Within HSE06 on r2SCAN+rVV10 geometries, the 180° domain wall on (11-20) in wurtzite AlN (the armchair inversion boundary) (remark: not checked against measurements; small changes of the gap are unreliable) is found to have a calculated energy band gap (of a single domain, on the supercell's k-mesh) of 5.6 eV, a calculated energy band gap (with the walls, on the supercell's k-mesh) of 5.5 eV, a valence band maximum referenced to the monodomain VBM of 0.11 eV and a conduction-band edge shift relative to a single domain of -0.02 eV. gaseous PH (name: phosphorus monohydride) was studied in PBE0-D3(BJ)//ωB97X-D3(BJ) (remark: not checked against measurements), where its IE_v equals 10.25 eV, its adiabatic ionisation energy equals 10.25 eV, its vertical first electron affinity equals 0.95 eV, its electron affinity E(optimized neutral) − E(optimized anion) equals 0.96 eV and its vertical detachment energy of the anion equals 0.95 eV. Interstitial O in HfO2 (space group Pca21) (charge +1, spin 1/2, about C1 symmetry, nucleus: Hf with 7 O at 2.03 to 2.25 Å, 4.56 Å from the atom with the most spin) was studied in HSE (remark: this charge is never the stable one; the electron may be partly the host's own; the isotropic part lacks core polarization), where its isotropic hyperfine coupling constant of ¹⁷⁷Hf equals 5.01 MHz and its axial part (A∥ − A$_{iso}$)/2 of the ¹⁷⁷Hf hyperfine tensor equals 0.85 MHz. Within GGA-PBEsol, Ti-site-substituted CaTiO$_{3}$ in the perovskite structure (2 Zr per 8 f.u.) (single SQS, zero stress, space group P1, pseudocubic axes with a ≤ b ≤ c) (remark: the same calculation in PBEsol on the r2SCAN+rVV10 structure missed its lab check; functionals give different space groups) is found to have a clamped-ion permittivity ε$_{∞}$,a of 5.73, an optical dielectric constant along the b axis of 5.65 and a c-axis electronic dielectric constant of 5.52. The reaction Mo(CO)6 → MoC6O6(NH2)* (in which the surface's Si-N bond parts, with what it took from the surface in brackets) at a full inhibitor layer of HCOOH (bound by HCOOH + NH2* → CHO2* + NH3; 4.3 per nm²), less one molecule per cell, on a-Si$_{3}$N$_{4}$ with an areal density of 4.3 per nm² for NH$_{2}$ and 4.3 per nm² for NH (1.16 nm² periodic slab model) was studied in r2SCAN+rVV10 (remark: not checked against measurements; an unconfirmed saddle; its edge-sharing tetrahedra may be unusually reactive; one patch of a glass that a learned potential made; the slab has a lower form), where its ΔE$_{TS}$ (vs. separated reactants) equals 0.72 eV, its surface reaction barrier starting from the adsorbed state equals 1.39 eV and its change in transition-state energy due to the inhibitor (inhibited − uninhibited, most favorable site on each) equals -0.27 eV. Within r2SCAN+rVV10 on rescaled r2SCAN geometries, a neutral scandium-site vacancy ($\mathrm{V_{Sc}}$) in cubic ScAl (space group Pm$\bar{3}$m) (referenced to elemental Sc) (remark: not checked against measurements) is found to have a ΔE$_{f}$ of 1.3 eV. the reaction Ni(iPr-amd)2* → Ni(CH3CH(CH2)NC(CH3)NCH(CH3)CH3)(iPr-amd)* + H* on Al/Ni-terminated NiAl(110) precovered with 2.4 CH3 per nm² (1.64 nm² cell, iPr-amd: N,N'-diisopropylacetamidinate) was studied in rev-vdW-DF2 (remark: this method missed its lab check on clean surfaces' barriers; the clean surface was searched harder than the layer; it binds differently on the clean surface), where its change in transition-state energy from the clean surface, with both energies relative to the gas equals 0.77 eV. Within rev-vdW-DF2//r2SCAN+rVV10, the reaction SiCl2(g) + Cl* → SiCl3* (insertion in a surface bond) at a surface Ge atom next to Si on (2×1) phase of Cl-covered Si(001) (2.36 nm² simulation cell) (remark: not checked against measurements) is found to have a reactant adsorption energy (negative if bound) of -0.30 eV and an E(product) − E(separated reactants) of -1.66 eV. Within PBEsol on r2SCAN geometries, Mo on Nb's site in Nb (space group Im-3m) (remark: not checked against measurements) is found to have a Mo defect formation energy (reference: elemental bulk Mo) of -0.21 eV. the gas-phase dissociation Htfac⁻ → CH3C(O)CHC(CF2)OH + F⁻ (parent molecule: trifluoroacetylacetone (enol)) was studied in ωB97M-V//ωB97X-D3(BJ) (remark: not checked against measurements), where its dissociation energy (T = 0 K) equals 2.35 eV. Substitutional tin on the aluminum site ($\mathrm{Sn_{Al}}$) in monoclinic InAl$_{7}$N$_{8}$ (space group Cm) (ordered-alloy cell, site 2a, N coordination number 4, mean interatomic distance to these N atoms 1.91 Å) was studied in HSE, where its Sn–N nearest-neighbour bond length for charge +1 equals 2.02 angstrom, its magnitude of the Sn displacement from its lattice site for defect charge +1 equals 0.00 angstrom, its Sn–N nearest-neighbour bond length for charge -1 equals 2.15 angstrom and its magnitude of the Sn displacement from its lattice site for defect charge -1 equals 0.16 angstrom. Within rev-vdW-DF2//r2SCAN+rVV10, the reaction Hacac → acac* + H* (by O-H scission; Hacac = acetylacetone (enol)) on bare Pt(111) (1.07 nm² cell) (remark: r2SCAN+rVV10 missed its lab check on barriers; its electronic state is in doubt) is found to have a surface reaction barrier starting from the adsorbed state of 0.67 eV and a ΔE$_{TS}$ (vs. separated reactants) of -0.43 eV.